We ran r2SCAN+SOC on Ti2WCuAl8 [Amm2] and found that its density of states within about 0.4 eV of the Fermi level is 0.401 states/eV per atom. When tetragonal ScCuGa$_{2}$ [P4/mmm] is calculated with GGA-PBEsol, the density of states within about 0.4 eV of the Fermi level is 0.492 states/eV per atom. When tetragonal ZrFe$_{4}$P$_{2}$ [P4$_{2}$/mnm] is calculated with HSE, the density of states within about 0.4 eV of the Fermi level is 0.356 states/eV per atom, the spin polarisation near the Fermi level is -32.62 % and the largest spin moment on one atom is 2.905 μB. When a neutral boron monovacancy ($\mathrm{V_{B}}$) (site 2 of 2) in hexagonal Rh$_{6}$B$_{2}$Sn$_{3}$Bi$_{2}$ [P$\bar{6}$2m] (periodic cell with 26 atoms) is calculated with r²SCAN, the density of states within about 0.4 eV of the Fermi level is 0.391 states/eV per atom. We ran GGA-PBEsol on a zinc-on-aluminum substitution ($\mathrm{Zn_{Al}}$) in orthorhombic Ti$_{4}$Al$_{3}$ [Cmmm] (1 out of 12) and found that its density of states within about 0.4 eV of the Fermi level is 0.714 states/eV per atom. When orthorhombic FeCo$_{2}$B$_{4}$ [Immm] is calculated with r2SCAN+rVV10, the density of states within about 0.4 eV of the Fermi level is 0.349 states/eV per atom, the spin polarisation near the Fermi level is 10.73 % and the largest spin moment on one atom is 2.098 μB. When neutral interstitial gallium ($\mathrm{Ga_{i}}$) in rhombohedral In$_{3}$GaPSb$_{3}$ [R3m] (periodic cell with 32 atoms) is calculated with r²SCAN, the density of states within about 0.4 eV of the Fermi level is 0.144 states/eV per atom. When a germanium-on-aluminum substitution ($\mathrm{Ge_{Al}}$) (next to 6 Al, 1 Co, 1 Cu and 4 W) in orthorhombic W$_{4}$CoCuAl$_{10}$ [Pmmm] (10% Ge doping) is calculated with GGA-PBEsol, the density of states within about 0.4 eV of the Fermi level is 0.423 states/eV per atom, the spin polarisation near the Fermi level is -35.70 %, the net spin moment of the cell is 1.26 μB and the largest spin moment on one atom is 1.134 μB. When tetragonal Ca$_{2}$MgPt$_{4}$Al$_{3}$ [P$\bar{4}$m2] is calculated with rMS-RPBEl, the density of states within about 0.4 eV of the Fermi level is 0.425 states/eV per atom. When orthorhombic Fe$_{6}$Co$_{3}$Pt$_{4}$Ni$_{3}$ [Cmmm] is calculated with GGA-PBEsol, the density of states within about 0.4 eV of the Fermi level is 0.933 states/eV per atom, the spin polarisation near the Fermi level is -33.76 % and the largest spin moment on one atom is 2.812 μB. When orthorhombic Ni$_{8}$Zn$_{3}$Hg$_{3}$Ge$_{2}$ [Amm2] is calculated with LAK, the density of states within about 0.4 eV of the Fermi level is 0.567 states/eV per atom. We ran HSE on tetragonal La$_{2}$Ni$_{4}$InGa$_{3}$ [P$\bar{4}$m2] and found that its density of states within about 0.4 eV of the Fermi level is 0.566 states/eV per atom. When hexagonal Nb$_{2}$Mn$_{3}$Ge [P6$_{3}$/mmc] is calculated with HSE, the density of states within about 0.4 eV of the Fermi level is 0.559 states/eV per atom, the spin polarisation near the Fermi level is -8.10 % and the largest spin moment on one atom is 2.953 μB. We ran rev-vdW-DF2 on a zinc-on-gold substitution ($\mathrm{Zn_{Au}}$) (site 2 of 2) in tetragonal Sc$_{5}$ZrAu$_{4}$ [P4/mmm] (1 out of 16) and found that its density of states within about 0.4 eV of the Fermi level is 0.951 states/eV per atom. We ran r²SCAN on a neutral silver monovacancy ($\mathrm{V_{Ag}}$) in rhombohedral Ba$_{8}$AuAg$_{3}$ [R$\bar{3}$m] (periodic cell with 24 atoms) and found that its density of states within about 0.4 eV of the Fermi level is 1.101 states/eV per atom. When an indium-on-tin substitution ($\mathrm{In_{Sn}}$) in monoclinic SnSi$_{7}$ [P2$_{1}$/m] (1 out of 8) is calculated with GGA-PBEsol, the density of states within about 0.4 eV of the Fermi level is 0.140 states/eV per atom.